Relaxed structures from a DFT study of interstitial H near the interface of ZrO2/SiO2 on Si(001)

They can include metastable forms and reference structures, such as a clean host or a free molecule. Learned potentials proposed many of the starting structures, and made any amorphous part.

A periodic cell (H5O130Si122Zr33, charge -1), relaxed in r2SCAN:
290
Lattice="10.8885 0 0 0 10.8885 0 1.0815 -0.3679 38.1182" pbc="T T T"
O 2.86 2.726 0.188
Si 4.042 3.85 0.303
O 8.314 8.099 0.253
Si 9.456 9.256 0.293
Si 1.593 1.731 0.434
Si 1.995 7.029 0.399
Si 4.099 9.369 0.44
Si 7.515 1.781 0.548
Si 7.195 6.955 0.529
Si 9.184 3.569 0.618
Si 2.824 0.041 1.63
Si 0.241 8.136 1.569
Si 8.478 0.015 1.73
Si 5.684 2.763 1.658
Si 3.03 5.451 1.744
Si 8.308 5.367 1.824
Si 5.629 8.184 1.773
Si 0.099 2.754 1.876
Si 4.275 1.367 2.989
Si 9.784 6.781 3.023
Si 1.529 9.521 3.022
Si 1.561 4.147 3.093
Si 7.032 9.567 3.069
Si 9.778 1.285 3.215
Si 6.926 4.082 3.179
Si 4.338 6.793 3.156
Si 5.627 0.018 4.408
Si 2.931 2.726 4.396
Si 2.91 8.18 4.415
Si 8.402 8.156 4.392
Si 8.348 2.693 4.469
Si 0.215 5.478 4.467
Si 0.253 10.826 4.516
Si 5.644 5.451 4.555
Si 1.606 1.361 5.811
Si 6.979 1.351 5.812
Si 4.25 4.069 5.828
Si 9.733 4.08 5.803
Si 1.566 6.835 5.812
Si 7.056 6.824 5.828
Si 4.284 9.533 5.791
Si 9.733 9.487 5.822
Si 8.36 -0.016 7.144
Si 2.949 0.008 7.188
Si 0.215 2.717 7.161
Si 5.635 2.72 7.169
Si 8.392 5.44 7.192
Si 2.909 5.46 7.164
Si 11.091 8.149 7.194
Si 5.661 8.179 7.165
Si 9.716 1.35 8.507
Si 1.56 4.104 8.525
Si 6.998 4.073 8.53
Si 4.293 6.798 8.523
Si 1.568 9.519 8.531
Si 7.026 9.534 8.538
Si 4.311 1.371 8.556
Si 9.742 6.797 8.571
Si 5.691 0.016 9.902
Si 11.055 -0.031 9.865
Si 8.348 2.697 9.886
Si 2.952 2.774 9.875
Si 5.647 5.436 9.896
Si 11.095 5.431 9.921
Si 2.949 8.169 9.889
Si 8.366 8.165 9.916
Si 1.558 1.371 11.116
Si 9.682 4.072 11.238
Si 4.35 9.528 11.232
Si 7.026 1.35 11.324
Si 4.316 4.096 11.312
Si 1.583 6.81 11.254
Si 6.987 6.803 11.264
Si 9.705 9.527 11.306
Si 2.963 0.074 12.444
Si 11.058 2.645 12.482
Si 8.335 5.445 12.621
Si 2.963 5.508 12.645
Si 11.109 8.162 12.619
Si 8.329 -0.047 12.736
Si 5.678 2.721 12.7
Si 5.677 8.176 12.667
Si 1.532 4.033 13.757
Si 1.665 9.597 13.793
Si 4.278 1.302 13.97
Si 9.779 1.314 13.98
Si 9.73 6.803 13.972
Si 7.009 4.108 14.086
Si 4.251 6.918 14.086
Si 7.001 9.472 14.193
Si 2.629 2.509 15.115
Si 10.938 5.175 15.118
Si 0.555 0.173 15.216
Si 8.723 2.952 15.255
Si 3.278 8.771 15.273
Si 5.097 10.394 15.282
Si 5.841 5.765 15.357
Si 8.242 7.839 15.503
O 1.566 1.383 15.64
O 9.845 4.073 15.716
O 7.059 6.758 15.804
H 0.848 5.81 16.188
O 3.065 3.307 16.456
O 8.182 2.18 16.588
O 11.207 10.248 16.618
H 5.375 -0.057 16.68
O 2.498 8.662 16.738
O 5.073 5.431 16.75
O 8.921 8.112 16.974
Si 1.294 9.37 17.602
O 6.487 3.61 17.881
Si 2.586 3.378 18.008
O 10.029 5.926 17.99
Si 7.851 2.754 18.076
O 1.065 3.988 18.086
Si 5.303 4.678 18.161
Si 9.788 7.514 18.231
O 11.233 8.243 18.26
O 9.229 3.499 18.541
O 2.653 1.903 18.633
O 3.825 4.211 18.672
Si 10.508 4.521 18.676
O 1.976 10.27 18.754
O 7.395 1.59 19.069
O 5.928 5.62 19.311
Si 2.07 0.763 19.615
O 9.001 7.757 19.645
O 11.454 1.255 19.983
O 6.609 10.15 20.04
O 10.758 4.799 20.231
Si 7.504 0.601 20.339
O 9.102 0.294 20.451
Si 6.386 5.269 20.833
O 2.955 0.595 20.945
Si 10.352 1.048 21.128
O 7.84 4.622 21.07
Si 9.222 8.051 21.24
Zr 5.957 8.886 21.409
O 5.31 4.217 21.471
O 6.371 6.741 21.521
O 10.43 8.998 21.523
O 7.083 1.229 21.75
O 3.263 5.793 21.705
O 9.999 2.451 21.915
Zr 9.734 4.495 21.853
O 4.099 8.276 21.859
O 9.364 6.655 22.113
O 7.889 8.652 22.057
O 2.907 3.175 22.221
O 1.529 7.689 22.232
Si 3.925 4.417 22.252
O 10.944 0.299 22.437
Si 3.014 7.217 22.425
O 5.273 10.391 22.673
Zr 3.248 1.077 22.88
O 11.313 4.795 23.171
Zr 0.68 9.262 23.171
Zr 7.598 6.71 23.367
O 2.564 9.994 23.393
Zr 6.556 0.895 23.671
O 4.943 2.053 23.7
O 1.616 1.81 23.786
O 3.87 4.678 23.893
O 8.867 4.887 23.948
O 6.472 5.111 23.866
Zr 10.44 1.56 24.092
O 8.411 2.019 24.092
O 3.347 7.259 24.092
O 5.876 7.695 24.061
Zr 1.9 3.828 24.215
Zr 4.405 9.263 24.261
O 11.445 7.873 24.742
Zr 10.439 6.037 24.758
O 8.725 7.466 24.852
O 10.657 10.617 24.855
O 6.26 10.141 24.977
Zr 7.518 3.656 25.057
Zr 5.031 6.009 25.065
O 3.773 0.373 25.214
O 11.037 3.117 25.345
O 1.414 5.502 25.461
O 6.584 1.684 25.698
O 5.628 4.099 25.943
O 2.76 3.05 25.974
Zr 4.627 2.273 26.136
Zr 2.086 7.324 26.101
O 3.701 8.754 26.137
O 6.702 6.283 26.421
O 9.848 6.031 26.647
O 8.596 9.722 26.626
O 3.747 6.094 26.661
Zr 8.314 7.558 26.897
Zr 10.495 10.405 26.917
Zr 6.77 10.588 26.899
O 1.497 0.807 26.978
O 8.06 3.709 26.953
O 1.29 9.121 27.03
Zr 3.031 10.461 27.038
O 9.962 1.464 27.107
Zr 1.014 2.761 27.252
O 4.807 0.643 27.535
O 6.456 8.753 27.741
Zr 6.531 4.802 27.928
O 5.102 3.167 28.14
O 1.527 6.698 28.064
O 9.96 7.992 28.168
O 7.396 1.024 28.328
O 10.448 3.927 28.299
O 2.353 3.816 28.45
Zr 8.938 2.477 28.51
O 8.118 6.079 28.588
Zr 3.275 5.708 28.672
Zr 10.084 5.894 28.821
O 5.32 6.083 29.033
O 10.626 10.362 29.032
H 3.57 7.643 29.069
Zr 0.855 8.549 29.141
O 2.711 9.873 29.067
Zr 5.71 1.688 29.402
O 0.929 1.91 29.5
O 7.306 3.417 29.533
Zr 5.602 8.133 29.497
O 5.431 10.482 29.879
O 3.771 1.547 30.07
Zr 2.383 3.001 30.346
O 11.083 6.994 30.305
O 9.284 1.887 30.439
O 2.903 5.14 30.553
O 7.22 8.05 30.562
Zr 3.614 10.395 30.727
Zr 10.916 0.519 30.756
O 9.565 4.659 30.917
O 0.944 9.4 31.073
O 4.465 8.538 31.186
O 5.857 2.536 31.428
Zr 7.932 3.282 31.545
O 1.959 0.915 31.804
O 1.069 3.714 31.844
Si 10.589 4.525 32.144
Si 7.646 8.399 32.073
O 3.521 3.412 32.265
O 7.086 4.972 32.281
O 9.137 7.9 32.339
Zr 11.134 7.919 32.319
O 7.441 9.974 32.395
O 9.88 0.083 32.456
O 2.408 7.247 32.479
Si 4.843 2.623 32.696
Zr 2.523 5.214 32.655
O 7.829 1.725 32.787
O 11.216 5.848 32.815
O 6.518 7.622 33.035
O 3.161 9.873 32.958
Si 8.389 0.241 33.055
O 4.264 1.144 33.092
Si 2.739 0.522 33.192
O 4.732 5.962 33.182
Zr 4.067 8.005 33.198
O 9.79 3.615 33.273
Si 6.377 5.963 33.31
O 5.45 3.324 34.048
O 11.158 8.727 34.157
O 1.911 0.832 34.512
O 2.408 5.206 34.635
O 8.207 0.051 34.686
O 7.168 5.813 34.737
Si 9.985 3.447 34.917
O 3.391 7.623 35.076
O 11.508 2.917 35.307
O 8.806 2.484 35.433
O 9.617 4.9 35.518
O 9.23 7.457 35.473
Si 1.956 1.989 35.645
O 3.492 2.56 35.555
Si 5.12 2.807 35.566
Si 10.727 8.13 35.575
Si 7.811 1.229 35.716
O 6.201 1.577 35.729
Si 8.464 6.045 35.688
Si 2.413 6.454 35.657
O 11.793 6.977 35.967
O 5.445 3.804 36.827
O 10.779 9.217 36.823
O 1.864 1.28 37.11
O 2.835 5.865 37.125
O 8.171 0.759 37.222
O 7.846 5.981 37.197
H 5.834 9.569 37.349
H 10.77 3.646 37.424
O 4.101 7.862 38.095

A periodic cell (H5O130Si122Zr33, charge +1), relaxed in r2SCAN:
290
Lattice="10.8885 0 0 0 10.8885 0 1.0815 -0.3679 38.1182" pbc="T T T"
O 2.851 2.73 0.135
O 8.321 8.102 0.199
Si 4.027 3.858 0.305
Si 9.447 9.275 0.302
Si 1.596 1.729 0.442
Si 2 7.058 0.442
Si 4.103 9.383 0.44
Si 7.207 6.961 0.523
Si 7.513 1.803 0.587
Si 9.185 3.58 0.621
Si 2.832 0.052 1.637
Si 0.236 8.162 1.582
Si 8.474 0.025 1.744
Si 5.673 2.784 1.667
Si 8.317 5.383 1.823
Si 3.034 5.46 1.756
Si 5.636 8.192 1.761
Si 0.105 2.767 1.871
Si 4.274 1.382 2.998
Si 9.785 6.797 3.03
Si 1.534 9.54 3.031
Si 1.561 4.156 3.099
Si 7.03 9.572 3.073
Si 9.787 1.299 3.216
Si 6.929 4.103 3.18
Si 4.351 6.805 3.157
Si 5.63 0.03 4.409
Si 2.932 2.74 4.403
Si 2.917 8.192 4.413
Si 8.404 8.17 4.398
Si 0.26 -0.044 4.522
Si 8.352 2.708 4.465
Si 0.219 5.493 4.469
Si 5.653 5.468 4.561
Si 1.611 1.377 5.818
Si 6.985 1.365 5.808
Si 4.256 4.084 5.828
Si 9.736 4.095 5.802
Si 1.574 6.849 5.81
Si 7.062 6.839 5.835
Si 4.288 9.547 5.792
Si 9.738 9.503 5.822
Si 8.366 0.001 7.142
Si 2.956 0.022 7.189
Si 0.219 2.734 7.161
Si 5.642 2.733 7.165
Si 2.916 5.476 7.163
Si 8.399 5.454 7.193
Si 0.21 8.164 7.191
Si 5.666 8.195 7.167
Si 9.722 1.366 8.505
Si 1.568 4.12 8.522
Si 7.004 4.087 8.527
Si 4.299 6.814 8.522
Si 1.574 9.533 8.529
Si 7.033 9.551 8.534
Si 4.32 1.384 8.553
Si 9.751 6.813 8.567
Si 5.7 0.03 9.9
Si 11.062 -0.015 9.861
Si 8.354 2.713 9.882
Si 2.962 2.79 9.867
Si 11.106 5.45 9.916
Si 5.655 5.451 9.892
Si 2.956 8.185 9.887
Si 8.374 8.183 9.909
Si 1.569 1.386 11.106
Si 9.691 4.09 11.227
Si 4.36 9.541 11.229
Si 7.034 1.365 11.319
Si 4.324 4.11 11.305
Si 1.592 6.827 11.252
Si 6.996 6.821 11.255
Si 9.713 9.543 11.3
Si 2.975 0.092 12.435
Si 11.069 2.663 12.466
Si 2.973 5.52 12.639
Si 8.348 5.468 12.609
Si 11.117 8.182 12.614
Si 8.338 -0.03 12.731
Si 5.686 2.735 12.692
Si 5.687 8.188 12.664
Si 1.537 4.047 13.747
Si 1.678 9.615 13.783
Si 4.289 1.317 13.966
Si 9.794 1.334 13.965
Si 9.741 6.823 13.968
Si 7.024 4.127 14.066
Si 4.263 6.922 14.082
Si 7.008 9.491 14.189
Si 2.634 2.522 15.099
Si 10.948 5.192 15.109
Si 0.569 0.196 15.2
Si 8.743 2.981 15.227
Si 5.863 5.773 15.346
Si 3.289 8.777 15.254
Si 5.101 10.406 15.278
Si 8.245 7.857 15.491
O 1.579 1.4 15.66
O 9.858 4.095 15.732
O 7.069 6.774 15.814
H 0.852 5.822 16.19
O 3.074 3.341 16.439
O 8.191 2.209 16.565
O 11.206 10.257 16.603
H 5.373 -0.05 16.681
O 2.499 8.651 16.724
O 5.126 5.411 16.759
O 8.915 8.122 16.984
Si 1.294 9.366 17.562
Si 2.6 3.399 17.98
O 6.478 3.553 17.963
O 10.033 5.938 18.024
Si 7.875 2.741 18.054
O 1.075 3.994 18.103
Si 5.316 4.659 18.161
Si 9.793 7.53 18.218
O 11.234 8.261 18.269
O 2.677 1.917 18.603
O 9.231 3.504 18.561
O 3.829 4.224 18.679
Si 10.514 4.521 18.661
O 1.976 10.266 18.727
O 7.499 1.529 19.033
O 5.943 5.59 19.338
Si 2.069 0.77 19.54
O 9.016 7.769 19.66
O 0.569 1.28 19.933
O 6.665 10.127 20.047
O 10.756 4.775 20.242
Si 7.548 0.59 20.324
O 9.131 0.271 20.557
Si 6.375 5.213 20.849
O 2.944 0.59 20.893
Si 10.417 1.047 21.119
O 7.835 4.594 21.154
Si 9.214 8.032 21.247
Zr 5.974 8.828 21.342
O 5.29 4.164 21.489
O 6.345 6.682 21.561
O 10.378 9.011 21.614
O 7.066 1.259 21.711
O 3.256 5.768 21.731
Zr 9.753 4.494 21.847
O 10.05 2.43 21.956
O 4.121 8.255 21.97
O 9.371 6.634 22.121
O 7.861 8.596 22.068
O 2.846 3.15 22.205
Si 3.891 4.367 22.237
O 1.528 7.678 22.24
O 11.12 0.324 22.402
Si 3.004 7.187 22.446
O 5.342 10.326 22.636
Zr 3.157 1.043 22.802
O 11.322 4.817 23.23
Zr 0.681 9.243 23.184
Zr 7.608 6.649 23.354
O 2.578 9.972 23.38
Zr 6.577 0.874 23.603
O 4.885 1.973 23.691
O 1.647 1.83 23.883
O 3.864 4.593 23.901
O 6.485 5.025 23.884
Zr 10.452 1.564 24.036
O 8.873 4.878 23.998
O 8.422 2 24.094
O 3.333 7.203 24.121
O 5.895 7.632 24.099
Zr 4.434 9.212 24.203
Zr 1.873 3.845 24.261
Zr 10.421 6.02 24.832
O 11.456 7.844 24.77
O 10.633 10.625 24.828
O 8.726 7.452 24.864
Zr 5.059 5.946 25.026
O 6.249 10.142 24.956
Zr 7.533 3.627 25.11
O 3.73 0.325 25.211
O 10.992 3.108 25.368
O 1.384 5.489 25.589
O 6.585 1.673 25.653
Zr 4.546 2.205 25.861
O 5.609 4.027 26.006
O 2.724 3.08 26.087
Zr 2.129 7.347 26.087
O 3.726 8.752 26.134
O 6.701 6.267 26.422
O 3.775 6.014 26.587
O 8.608 9.75 26.632
O 9.768 5.982 26.713
Zr 6.8 -0.251 26.848
Zr 8.296 7.573 26.878
Zr 10.521 10.424 26.901
O 1.482 0.796 27.013
O 8 3.73 27.032
O 1.279 9.124 27.005
Zr 3.039 10.457 27.038
O 9.938 1.469 27.154
Zr 0.922 2.743 27.263
O 4.734 0.846 27.491
O 6.478 8.805 27.687
Zr 6.498 4.878 27.972
O 1.917 6.863 28.175
O 9.973 7.914 28.171
O 7.278 1.089 28.33
O 10.373 3.91 28.352
O 4.884 3.584 28.484
Zr 3.349 5.451 28.461
Zr 8.878 2.465 28.551
O 2.151 3.835 28.604
O 7.991 6.168 28.673
Zr 9.93 5.858 28.915
O 5.181 6.332 28.972
O 2.797 9.641 29.023
O 10.596 10.318 29.022
Zr 0.83 8.499 29.14
Zr 5.603 1.835 29.342
O 0.879 1.831 29.543
Zr 5.765 8.286 29.531
O 7.26 3.432 29.555
O 5.413 10.447 29.841
O 3.711 1.45 30.032
O 11.09 6.909 30.286
Zr 2.322 2.857 30.404
O 9.236 1.867 30.462
O 3.272 5.15 30.595
O 7.355 8.151 30.569
Zr 3.601 10.305 30.697
Zr 10.842 0.443 30.776
H 4.206 5.225 30.847
O 9.48 4.692 30.923
O 4.414 8.42 31.082
O 0.921 9.359 31.061
O 5.767 2.542 31.412
Zr 7.876 3.233 31.578
O 1.049 3.862 31.714
O 1.904 0.892 31.806
Si 10.525 4.557 32.135
Si 7.658 8.38 32.14
O 3.419 3.341 32.32
O 7.028 4.937 32.259
O 9.132 7.847 32.403
Zr 11.128 7.9 32.37
O 9.807 0.03 32.459
O 2.385 7.176 32.47
O 7.381 9.926 32.501
Si 4.786 2.58 32.719
O 7.746 1.674 32.785
Zr 2.453 5.173 32.782
O 11.154 5.838 32.884
O 3.145 9.817 32.876
O 6.463 7.565 32.977
Si 8.336 0.213 33.114
O 4.242 1.077 33.053
Si 2.716 0.465 33.18
O 9.791 3.557 33.221
O 4.696 5.903 33.172
Zr 4.055 7.955 33.189
Si 6.351 5.912 33.322
O 5.417 3.293 34.04
O 11.166 8.735 34.157
O 1.913 0.752 34.513
O 8.204 0.048 34.732
O 2.375 5.194 34.698
O 7.174 5.804 34.716
Si 9.979 3.417 34.898
O 3.387 7.595 35.033
O 11.504 2.863 35.24
O 8.773 2.488 35.394
O 9.63 4.895 35.44
O 9.232 7.454 35.433
O 3.468 2.526 35.505
Si 1.943 1.931 35.645
Si 5.094 2.788 35.583
Si 10.71 8.153 35.594
O 6.182 1.565 35.722
Si 8.479 6.036 35.68
Si 2.401 6.47 35.714
Si 7.794 1.234 35.757
O 11.787 7.001 35.957
O 5.419 3.811 36.806
O 10.768 9.245 36.814
O 1.857 1.25 37.106
O 8.17 0.789 37.247
O 2.835 5.889 37.153
O 7.875 5.963 37.179
H 5.825 9.581 37.338
H 10.736 3.628 37.399
O 4.097 7.88 38.078

A periodic cell (H5O130Si122Zr33, charge +1), relaxed in r2SCAN:
290
Lattice="10.8885 0 0 0 10.8885 0 1.0815 -0.3679 38.1182" pbc="T T T"
O 2.857 2.733 0.126
O 8.322 8.111 0.197
Si 4.032 3.862 0.296
Si 9.458 9.273 0.307
Si 1.598 1.736 0.427
Si 2.002 7.05 0.401
Si 4.099 9.385 0.429
Si 7.201 6.976 0.52
Si 7.509 1.807 0.605
Si 9.182 3.582 0.625
Si 2.828 0.054 1.626
Si 0.243 8.15 1.57
Si 8.479 0.026 1.747
Si 5.669 2.791 1.674
Si 3.03 5.464 1.739
Si 8.31 5.39 1.816
Si 5.631 8.2 1.76
Si 0.107 2.768 1.865
Si 4.269 1.383 2.994
Si 9.784 6.798 3.023
Si 1.533 9.538 3.02
Si 1.561 4.16 3.09
Si 4.344 6.808 3.147
Si 7.029 9.576 3.072
Si 9.789 1.302 3.215
Si 6.926 4.111 3.18
Si 5.626 0.034 4.406
Si 2.928 2.743 4.397
Si 2.914 8.194 4.407
Si 8.402 8.171 4.393
Si 8.351 2.712 4.46
Si 0.216 5.493 4.462
Si 0.259 10.843 4.516
Si 5.646 5.474 4.557
Si 1.607 1.378 5.813
Si 6.982 1.369 5.803
Si 4.251 4.086 5.823
Si 9.733 4.097 5.798
Si 7.058 6.843 5.83
Si 1.569 6.851 5.804
Si 4.285 9.548 5.787
Si 9.735 9.505 5.817
Si 8.362 0.004 7.137
Si 2.951 0.024 7.185
Si 0.214 2.734 7.157
Si 5.637 2.736 7.161
Si 2.911 5.478 7.158
Si 8.393 5.456 7.188
Si 0.206 8.165 7.186
Si 5.662 8.198 7.163
Si 4.315 1.386 8.549
Si 9.716 1.368 8.502
Si 1.562 4.122 8.517
Si 6.999 4.089 8.523
Si 4.294 6.815 8.518
Si 1.569 9.535 8.525
Si 7.028 9.554 8.53
Si 9.745 6.815 8.563
Si 5.695 0.032 9.896
Si 11.056 -0.014 9.857
Si 8.347 2.714 9.879
Si 2.956 2.791 9.863
Si 5.649 5.453 9.889
Si 11.099 5.451 9.912
Si 2.95 8.186 9.883
Si 8.368 8.185 9.905
Si 1.562 1.388 11.101
Si 9.683 4.093 11.224
Si 1.585 6.829 11.248
Si 4.353 9.543 11.226
Si 7.027 1.367 11.317
Si 4.317 4.111 11.301
Si 6.989 6.824 11.252
Si 9.705 9.546 11.297
Si 2.967 0.094 12.431
Si 11.06 2.665 12.462
Si 2.965 5.521 12.635
Si 8.34 5.471 12.607
Si 11.109 8.184 12.61
Si 8.329 -0.029 12.729
Si 5.678 2.736 12.69
Si 5.68 8.189 12.662
Si 1.528 4.049 13.743
Si 1.669 9.618 13.778
Si 4.279 1.318 13.963
Si 9.785 1.337 13.962
Si 9.733 6.827 13.967
Si 7.014 4.13 14.062
Si 4.254 6.923 14.079
Si 6.998 9.493 14.188
Si 2.624 2.524 15.096
Si 10.94 5.195 15.106
Si 0.561 0.199 15.196
Si 8.733 2.986 15.223
Si 3.276 8.774 15.25
Si 5.853 5.775 15.345
Si 5.089 10.406 15.277
Si 8.236 7.859 15.492
O 1.57 1.402 15.661
O 9.848 4.099 15.73
O 7.06 6.775 15.81
H 0.841 5.823 16.189
O 3.067 3.349 16.432
O 8.178 2.218 16.562
O 11.193 10.255 16.596
H 5.36 -0.05 16.68
O 2.479 8.64 16.718
O 5.121 5.419 16.764
O 8.899 8.119 16.99
Si 1.277 9.361 17.554
Si 2.598 3.403 17.975
O 6.488 3.58 17.978
O 10.023 5.936 18.03
Si 7.873 2.746 18.053
O 1.075 3.999 18.108
Si 5.313 4.672 18.167
Si 9.776 7.528 18.225
O 11.215 8.265 18.274
O 2.676 1.916 18.589
O 9.237 3.492 18.563
O 3.828 4.223 18.679
Si 10.512 4.52 18.664
O 1.969 10.263 18.715
O 7.482 1.528 19.02
O 5.922 5.609 19.352
Si 2.067 0.768 19.521
O 8.995 7.76 19.669
O 0.572 1.282 19.925
O 6.66 10.115 20.031
O 10.752 4.778 20.245
Si 7.546 0.578 20.301
O 9.132 0.262 20.52
O 2.948 0.585 20.872
Si 6.381 5.212 20.851
Si 10.41 1.04 21.099
O 7.838 4.58 21.131
Si 9.191 8.018 21.259
Zr 5.974 8.82 21.334
O 5.31 4.156 21.501
O 6.351 6.67 21.587
O 10.372 8.976 21.622
O 7.075 1.24 21.696
Zr 9.745 4.494 21.846
O 3.275 5.761 21.762
O 10.051 2.424 21.941
O 4.141 8.234 22.046
O 9.331 6.621 22.134
O 7.843 8.605 22.079
O 2.869 3.154 22.213
Si 3.923 4.365 22.264
O 1.539 7.664 22.253
O 11.09 0.298 22.381
Si 3.008 7.169 22.491
O 5.349 10.31 22.63
Zr 3.166 1.021 22.778
O 11.319 4.843 23.217
Zr 0.684 9.233 23.181
Zr 7.58 6.632 23.397
O 2.579 9.968 23.368
Zr 6.598 0.856 23.586
O 4.896 1.947 23.67
O 1.635 1.809 23.821
O 3.884 4.582 23.927
O 6.475 5.004 23.938
Zr 10.449 1.549 24.011
O 8.872 4.875 24.015
O 8.43 1.995 24.075
Zr 1.872 3.825 24.214
O 3.311 7.183 24.173
O 5.879 7.597 24.173
Zr 4.441 9.2 24.218
Zr 10.427 6.019 24.831
O 11.484 7.835 24.783
O 10.649 10.605 24.814
O 8.74 7.457 24.869
O 6.262 10.134 24.95
Zr 7.545 3.61 25.129
Zr 5.044 5.917 25.12
O 3.742 0.29 25.208
O 11.003 3.099 25.316
O 6.602 1.667 25.628
O 1.384 5.472 25.6
Zr 4.552 2.182 25.809
O 2.733 3.028 25.978
O 5.618 4.002 26.078
Zr 2.142 7.306 26.105
O 3.718 8.742 26.154
O 6.737 6.251 26.45
O 8.615 9.76 26.616
O 3.745 6.031 26.677
O 9.791 6.012 26.729
Zr 6.81 -0.231 26.844
Zr 8.304 7.595 26.879
Zr 10.527 10.432 26.871
O 1.494 0.77 26.989
O 8.06 3.718 27.037
O 9.95 1.469 27.112
O 1.288 9.083 27.058
Zr 3.062 10.453 27.055
Zr 0.954 2.731 27.218
O 4.754 0.866 27.476
O 6.484 8.827 27.69
Zr 6.595 4.861 28.015
O 9.964 7.948 28.188
O 7.321 1.112 28.309
O 10.425 3.932 28.328
O 2.299 3.659 28.444
O 1.951 6.787 28.367
Zr 8.955 2.449 28.582
O 4.956 3.649 28.595
Zr 3.552 5.281 28.634
O 8.02 6.201 28.705
Zr 9.934 5.854 28.91
O 5.291 6.339 29.013
O 10.57 10.384 29.019
O 2.772 9.704 29.064
H 1.51 6.491 29.222
Zr 11.659 8.632 29.162
Zr 5.652 1.81 29.379
O 11.699 1.88 29.54
Zr 5.813 8.288 29.549
O 7.347 3.441 29.557
O 5.46 10.519 29.84
O 3.73 1.501 30.013
O 11.179 6.903 30.227
Zr 2.303 2.917 30.377
O 9.213 1.834 30.502
O 2.846 5.083 30.478
O 7.428 8.224 30.551
Zr 3.646 10.371 30.706
Zr 10.854 0.495 30.822
O 9.565 4.653 30.915
O 4.47 8.485 31.071
O 11.726 9.391 31.084
O 5.851 2.492 31.412
Zr 7.921 3.239 31.614
O 1.94 0.89 31.775
O 1.05 3.676 31.88
Si 7.726 8.409 32.131
O 3.526 3.387 32.215
Si 10.576 4.504 32.161
O 7.069 4.952 32.243
O 2.43 7.217 32.427
O 9.191 7.84 32.376
Zr 11.185 7.891 32.402
O 9.876 0.124 32.544
O 7.475 9.953 32.51
Si 4.836 2.593 32.692
Zr 2.536 5.179 32.655
O 11.228 5.827 32.806
O 7.776 1.706 32.855
O 6.525 7.591 32.944
O 3.163 9.841 32.866
O 4.253 1.104 33.031
Si 8.387 0.251 33.164
Si 2.729 0.487 33.169
O 4.74 5.945 33.156
Zr 4.083 7.971 33.182
O 9.74 3.606 33.262
Si 6.389 5.942 33.292
O 5.434 3.305 34.027
O 11.189 8.751 34.164
O 1.914 0.788 34.49
O 2.42 5.218 34.606
O 7.197 5.829 34.697
O 8.22 0.056 34.774
Si 9.97 3.438 34.932
O 3.397 7.617 35.012
O 11.498 2.884 35.25
O 8.772 2.506 35.443
O 9.248 7.472 35.429
O 3.471 2.551 35.49
O 9.636 4.917 35.479
Si 1.945 1.958 35.633
Si 5.099 2.806 35.57
Si 10.734 8.15 35.598
O 6.177 1.575 35.72
Si 8.483 6.061 35.682
Si 2.422 6.455 35.656
Si 7.788 1.249 35.782
O 11.804 6.982 35.92
O 5.426 3.821 36.8
O 10.802 9.234 36.821
O 1.865 1.264 37.089
O 2.855 5.884 37.106
O 7.857 5.998 37.172
O 8.143 0.794 37.273
H 5.827 9.584 37.331
H 10.734 3.624 37.403
O 4.099 7.88 38.061
